Simulation summary

With r²SCAN, we obtain for an O atom (bonded to 1 Ga and 2 Zn; 3.91 Å from the defect) at interstitial H (charge +1; as a hydroxyl; nearest metals Zn at 2.4 Å, Zn at 2.4 Å, Zn at 2.4 Å, Ga at 2.4 Å and In at 2.7 Å) in reduced-density amorphous InGaZnO4 (ρ = 5.53 g cm⁻³) (remark: not checked against measurements; a learned potential made the glass; without the cell's charged background, about 0.2 eV higher per unit of positive charge; with the core hole its sign may differ) an initial-state O 1s core-level shift (CLS) from the mean O binding energy in the defect-free film of 0.14 eV and an O 1s binding energy shift in the initial-state approximation, relative to the same atom without the defect of 0.14 eV.
Measurements on GaP (zincblende, F-43m) find a defect level above the valence band of 0.0697 eV (for Zn, shallow acceptor, Ga site). Calculations on a substitutional zinc impurity at the gallium site in 3C-GaP with r²SCAN with HSE06 band edges + a hydrogenic model with r²SCAN's band mass (remark: this method missed its lab check) yield an acceptor level (0/1-) above E_v of 0.06 eV and an acceptor level (0/1-) below E_c of 2.20 eV.
Calculations on thiophene adsorbed on bare Mo(110) (associative (non-dissociative) adsorption at 0.89 nm⁻²) with vdW-DF2 (remark: the same calculation in r2SCAN+rVV10 missed its lab check; at best metastable, as a reacted form is lower in r2SCAN+rVV10) yield an E_ad (negative values indicate attraction to the surface) of -1.23 eV.
With detailed balance with unit sticking on optB88-vdW//rev-vdW-DF2, we obtain for CH3 adsorbed on Al/Ni-terminated NiAl(110) (remark: the same calculation in rev-vdW-DF2 missed its lab check on binding energies) a log₁₀ of the desorption rate coefficient in s⁻¹ at 200 °C of 0.5, a log₁₀ of the desorption rate coefficient in s⁻¹ at 300 °C of 3.3 and a log₁₀ of the desorption rate coefficient in s⁻¹ at 400 °C of 5.2.
Calculations on an ordered monolayer of the amine C8H19N (R-NH2 → RNH2*, R = octyl) on bare Cu(111) (5.21 molecules per nm², 2 per cell) with r²SCAN+rVV10 on rev-vdW-DF2 geometries (remark: this kind of calculation missed its lab check; such changes were mostly too negative; not every molecule is bonded to the surface) yield a ΔΦ of -2.02 eV.
Calculations on oxygen-vacancy–sulfur complex near the amorphous SiO2/amorphous InGaZnO4 interface (model no. 2) (1.2 Å from interface 1 on the amorphous InGaZnO4 side) with HISS (remark: one site in one model; includes a wider rearrangement of the stack; its depth differs with its charge; the same calculation in HSE06 missed its lab check) yield a (+2/0) charge transition level above the VBM of amorphous InGaZnO4 of 1.99 eV.
Calculations on Ru/Si-terminated RuSi(110) (CsCl structure) with one Si atom at a depth of 2.1 Å replaced by Ga with RPBE on rescaled rev-vdW-DF2 geometries (remark: the same calculation in rev-vdW-DF2 missed its lab check on pure metals) yield a Ga-on-Si defect formation energy E_f (chemical potentials: gas-phase GaH3 − 3/2 H2 for Ga, elemental solid for Si) of -0.46 eV and a solute segregation energy (zero at the corresponding site 4.2 Å deep, negative where this site is more stable) of 0.15 eV.
With HSE06, we obtain for a substitutional niobium impurity at the zirconium site in t-ZrO2 (remark: less sure for a partly filled d or f shell; the host's gap may be too narrow; this method missed its lab check) a donor level (1+/0) above E_v of 4.15 eV, a donor level (1+/0) below E_c of 1.59 eV, an acceptor level (0/1-) above E_v of 4.64 eV and an acceptor level (0/1-) below E_c of 1.10 eV.
With transition-state theory on rev-vdW-DF2//r²SCAN+rVV10, we obtain for the reaction MoCl5 → MoCl4* + Cl* at a full inhibitor layer of aniline (bound by aniline → C6H6N* + H*; 2.7 per nm²) on clean (010) surface of orthorhombic NiSi (Pnma, b < a and b < c) (cell footprint 1.13 nm², gas pressure set to 10 Pa) (remark: not checked against measurements; an unconfirmed saddle; the slab has a lower form; with estimated vibrations) an Arrhenius activation energy for reaction from the adsorbed state (400 °C) of 0.26 eV, a log10 of the rate constant from the adsorbed state in s⁻¹ at 400 °C of 11.3, a common logarithm of the rate coefficient for the reverse process (per second) at 400 °C of 10.2 and a lg(r_f / s⁻¹) per site, reverse reaction excluded, T = 400 °C of 4.1.
With HSE06-D3//r²SCAN+rVV10, we obtain for AlMe2(OiPr) adsorbed on hydroxylated bixbyite Y2O3(111), with 3.1 bridging OH per nm² (coverage 0.52 per nm², intact) (remark: not checked against measurements; counts from the monomer, though the vapour can be largely dimers) an E_ad (negative values indicate attraction to the surface) of -3.77 eV.
With ωB97M(2)//PBE0-D3(BJ), we obtain for the gas-phase reaction SiEt(NMe2)3 → SiH(NMe2)3 + C2H4 (remark: not checked against measurements) a ΔH_298K for the reaction of 128.4 kJ/mol.
Calculations on the Mn + Se system (two neutral atoms in free space) (pair energy minus the sum of the isolated-atom energies, lowest state found) with scalar-relativistic LDA (remark: not checked against measurements) yield an energy relative to the separated atoms at R = 2 Å of -4.084 eV.
With r²SCAN ΔSCF on r²SCAN+rVV10 geometries, we obtain for an N atom (bonded to 2 C and Hf, and to Hf of the surface; one of 2 alike) of intact adsorbed Hf(NEtMe)4 on hydroxylated monoclinic HfO2(-111) surface (2.3 terminal OH/nm², 2.3 bridging OH/nm²) (areal coverage of 0.76 per square nanometer) (remark: not checked against measurements) a XPS chemical shift of N 1s referenced to N bonded to 2 C and one Hf in TEMAHf vapor of -0.12 eV, a nitrogen 1s chemical shift (initial-state part only) vs. N bonded to 2 C and Hf in gas-phase tetrakis(ethylmethylamino)hafnium of 0.99 eV and a screening part of the N 1s CLS (ref. N bonded to 2 C and Hf in TEMAH gas) of -1.11 eV.
With ωB97M-V//ωB97X-D3(BJ), we obtain for gaseous IrHF2 (name: difluorohydridoiridium) an Ir 5d weight in the excess-electron MO of the relaxed anion of 80 %, a F 2p weight in the excess-electron MO of the relaxed anion of 14 %, an Ir 6s weight in the excess-electron MO of the relaxed anion of 5 % and an rms radius of the added electron's orbital at the anion equilibrium geometry of 1.3 Å.
With binary-encounter-Bethe (BEB) theory on Hartree-Fock orbitals with an ωB97M-V threshold, we obtain for gaseous SiCl3(acac) (name: (acetylacetonato)trichlorosilane) (remark: not checked against measurements) an electron-impact TICS at 70 eV of 24.4 Å², an electron-impact TICS at 100 eV of 24.0 Å², an electron-impact TICS at 200 eV of 19.3 Å², an electron-impact TICS at 500 eV of 11.4 Å² and an electron-impact TICS at 1000 eV of 6.92 Å².
Calculations on the gas-phase reaction Ag(iPr-amd) + H2O → Ag(OH) + HiPr-amd (iPr-amd: N,N'-diisopropylacetamidinato) with r²SCAN-D4//PBE0-D3(BJ) (remark: not checked against measurements) yield a ΔH_298K for the reaction of 54.1 kJ/mol.
With PBE0-D3(BJ)//ωB97X-D3(BJ), we obtain for the dissociation of gaseous Zr(SH) into Zr and SH (remark: not checked against measurements; a ground state's spin is unsure; an atom's spin-orbit lowering may be too small; the neutral has a lower form) a BDE at 0 K of 3.86 eV.
Calculations on the reaction Si-C + H2 → Si-H + H-C of one molecule with one Si-C bond in amorphous silicon oxycarbide with 9% C and no H (modelled as Si42C10O64) (at one 1.89 Å bond picked as typical, with the attacked Si bonded to 3 O and 1 C, and the leaving C to 4 Si at angles of 107°, 114° and 117° to the bond) with r²SCAN on r²SCAN+rVV10 geometries (remark: the same calculation in r2SCAN+rVV10 missed its lab check on reaction energies; the glass is a bond-switching model) yield a product-state energy with the free molecule plus empty glass as the zero of energy (negative = more stable) of 1.65 eV.
Calculations on an O atom (in ClMoO2; bonded to Mo, and to Si of the surface) of reacted MoO2Cl2 (split into ClMoO2 (on Ge and Si) and Cl (on Si)) on adsorbate-free (100) surface of Si0.5Ge0.5 with p(2×2)-ordered tilted dimers (areal coverage of 0.82 per square nanometer) with r²SCAN on r²SCAN+rVV10 geometries (remark: one random arrangement of the alloy; other products may be lower; less sure, as electrons probably drifted into a level that the hole pulls down) yield a Bader charge on core-ionised O, counting the hole's positive charge of -0.83 e and a Bader electron gain ΔN of the adsorbate in response to core ionization (overestimates the transferred charge) of 0.45.
Calculations on the etch step (*Si)2SiF2 + H2O(g) → (*Si)SiF2(OH) + *SiH (H2O breaking the Si-Si back bond; once the site has reacted with 1 HF) on Si(111) with a full layer of H, one on each top Si atom (A = 1.15 nm² per surface cell) with r²SCAN+rVV10 (remark: this method missed its lab check on barriers) yield an activation energy from the adsorbed state of 1.14 eV, an energy of the transition state relative to the isolated reactants of 0.91 eV, a reverse barrier of 1.70 eV and an overall barrier (largest rise from any state to a later one) of 1.14 eV.
Calculations on one HCl molecule in borophosphosilicate glass with three B and two P to 14 Si (modelled as Si28B6P4O75) (at one cell's lowest site, centred 3.12 Å from the nearest atom of the undisturbed glass, closest contact H to O 1.72 Å) with rev-vdW-DF2 on r²SCAN+rVV10 geometries (remark: not checked against measurements; the glass is a bond-switching model; for the intact gas, which may also react with the glass) yield a dissolution energy (referenced to the free gas, negative if favorable) of -0.50 eV.
Calculations on Ni migration by the vacancy mechanism in RuAl [Pm-3m] (on Al's site, paired with a vacancy of Al) with PBEsol on r²SCAN geometries (remark: not checked against measurements; a lower, disordered structure isn't counted; an upper bound; activation energies built on it missed their lab check) yield an E_m (3D) of 3.34 eV and a highest saddle-point energy for solute jumps, relative to the most stable solute–vacancy pair of 1.67 eV.
Calculations on one Cd adatom on free-standing monolayer h-BN with a four-atom hole (one N and its three neighbours) whose 6 rim atoms each carry one H with rev-vdW-DF2 on r²SCAN+rVV10 geometries (remark: the same calculation in r2SCAN+rVV10 missed its lab check) yield a maximum binding energy over all sites, relative to the free atom (positive = bound) of 0.17 eV, a transition-state energy for penetration relative to the free atom of 2.07 eV, an energy relative to an adatom on the pristine sheet at its deepest site of -0.04 eV and an energy change from an adatom on the pristine sheet to the transition state for crossing the sheet of 2.20 eV.
With r²SCAN on HSE06 geometries, we obtain for Fe on Sn's site in rutile SnO2 [P42/mnm] (charge +1, spin 3/2, about D2h symmetry, nucleus: Sn with 6 O at 2.05 to 2.12 Å, 3.69 Å from the atom with the most spin, mean of 4 alike) (remark: the ground state is unsure) a site spin magnetisation (Voronoi-cell integration) of 0.001 electrons.
Calculations on an In atom (bonded to 7 O; to 6 O without the defect; 3.31 Å from the defect) at interstitial H (charge -1; as a hydroxyl; nearest metals Ga at 2.4 Å, Zn at 2.5 Å, Ga at 2.8 Å, Ga at 2.9 Å and In at 3.0 Å) in amorphous In-Ga-Zn oxide (In:Ga:Zn = 4:2:3) with r²SCAN (remark: not checked against measurements; a learned potential made the glass; it may ionize in a larger cell; metals trap two of the electrons, and in HSE06 such forms are almost never as stable as charge +1; includes a lasting rearrangement of the glass; without the cell's charged background, about 0.2 eV higher per unit of positive charge; with the core hole its sign may differ) yield an initial-state In 1s core-level shift (CLS) from the mean In binding energy in the defect-free film of 0.15 eV and an In 1s binding energy shift in the initial-state approximation, relative to the same atom without the defect of 0.10 eV.
Calculations on SiF3 adsorbed on Si-terminated PtSi(011) (axes b < a < c) with RPBE//rev-vdW-DF2 (remark: the same calculation in rev-vdW-DF2 missed its lab check) yield a reaction energy to form it from the gases HF, SiH4 and H2 of -3.95 eV.
Calculations on a Cl atom (in Cl3Hf; bonded to Hf; one of 2 alike) of the adsorbed product of the step O-H* + HfCl4 → O-HfCl3* + HCl on (010) β-Ga2O3 hydroxylated to 5.8 bridging and 5.8 terminal OH/nm² (areal coverage of 0.73 per square nanometer) with HSE06 ΔSCF on r²SCAN+rVV10 geometries (remark: its lab check passed, but had no case like this; the product may have lower forms) yield a Cl 2p3/2 binding energy (referenced to the vacuum level of the adsorbate-free surface, calibrated to one measured line) of 203.81 eV.
Calculations on tetragonal BePd2 [I4/mmm] (cell and coordinates from the r²SCAN meta-GGA) with r²SCAN + Boltzmann transport with a constant mean free path (remark: not checked against measurements) yield an orbital MR (B ⊥ I, Bλ = 100 T nm, three-axis average) of 0.35 %, an orbital MR (B ⊥ I, Bλ = 1000 T nm, three-axis average) of 14 %, an ordinary (orbital) longitudinal magnetoresistance averaged over three axes at a field–mean-free-path product of 100 T nm of 0.12 % and an ordinary (orbital) longitudinal magnetoresistance averaged over three axes at a field–mean-free-path product of 1000 T nm of 3.8 %.
Calculations on B on Si's site in HfSiO4 [I41/amd] with DD-RSH-CAM (remark: this method missed its lab check on levels) yield an emission linewidth at 300 K for electron capture by the 0 charge state of 0.89 eV.
Calculations on Ga on Ge's site at the intrinsic stacking fault on (111) in Ge [Fd-3m] (charge -1) with r²SCAN (VASP) yield a Bader charge on Ga at the site closest to the fault plane of 0.3 e, a distance from Ga on the site closest to the fault plane to its nearest Ge neighbor of 2.434 Å, an off-center displacement of Ga at the site closest to the fault plane of 0.00 Å, a gallium Bader net charge away from the fault (bulk-like site) of 0.3 e, a d_min(Ga–Ge) far from the fault of 2.429 Å and a Ga off-site displacement (far from the fault plane) of 0.01 Å.
With DD-r²SCAN, we obtain for a substitutional lithium impurity at the aluminum site in corundum (Al2O3) (ground-state structure at each charge state q) (remark: the supercell may bias an open shell's anisotropy; not checked against measurements) a lowest eigenvalue of the elastic dipole tensor in charge state -1, with the Fermi level at the VBM (positive for lattice expansion) of 0.8 eV, an intermediate principal double-force moment of the defect (elastic dipole, positive = expansive), charge -1, Fermi level at the top of the valence band of 10.0 eV and an elastic dipole tensor, max. principal value (q = -1, E_F at VBM, > 0 for expansion) of 10.6 eV.
With LAK ΔSCF on r²SCAN geometries, we obtain for the nearest metal to an H on metal at an O vacancy holding one H (charge +1) in amorphous In-Ga oxide (In:Ga = 1:1) (remark: not checked against measurements; a learned potential made the glass; some sites include a lasting rearrangement of the glass) a 1σ width of the Ga 2p core-level shift (CLS) distribution for the 8 sites where that species is Ga of 0.18 eV and a 1σ width of the In 3d core-level shift (CLS) distribution for the 4 sites where that species is In of 0.20 eV.